According to r²SCAN, NdOs4As12 (space group Im-3) has an average volume per atom of 18.5 Å3/atom.
According to r²SCAN+rVV10, NaTlCuI₃ (space group #11) has an average volume per atom of 33.6 Å3/atom.
According to r²SCAN, V₃Ru₄Ga (space group #47) has an average volume per atom of 13.4 Å3/atom.
According to r²SCAN, ZrNb₃C₄ (space group #65) has an average volume per atom of 11.7 Å3/atom.
At the r²SCAN level, Mg4AuIn2 (space group I4/mmm) shows an average volume per atom of 22.2 Å3/atom.
At the r²SCAN+rVV10 level, NbSeS (space group #160) shows an average volume per atom of 21.0 Å3/atom.
According to r²SCAN, TaNb5Pt2 (space group P-4m2) has an average volume per atom of 17.3 Å3/atom.
According to r²SCAN, Ba₈MgZn₂ (space group #12) has an average volume per atom of 47.1 Å3/atom.
At the r²SCAN level, Mg₃HfTi₂N₆ (space group #12) shows an average volume per atom of 10.3 Å3/atom.
At the r²SCAN level, Mn₄As₃ (space group #12) shows an average volume per atom of 17.1 Å3/atom.
According to r²SCAN, Sc3Ru3SiSb2 (space group P-62m) has an average volume per atom of 17.6 Å3/atom.
At the r²SCAN level, V₁₅Rh (space group #221) shows an average volume per atom of 13.3 Å3/atom.
At the r²SCAN level, CaNi4GeP2 (space group P4/mmm) shows an average volume per atom of 13.8 Å3/atom.
According to r²SCAN, Zr₃Ag₂In₄ (space group #12) has an average volume per atom of 21.1 Å3/atom.
According to r²SCAN, Ta2VRh (space group P4/mmm) has an average volume per atom of 15.7 Å3/atom.
At the r²SCAN level, Ca₂Cu₄Ga₃Sn (space group #115) shows an average volume per atom of 18.3 Å3/atom.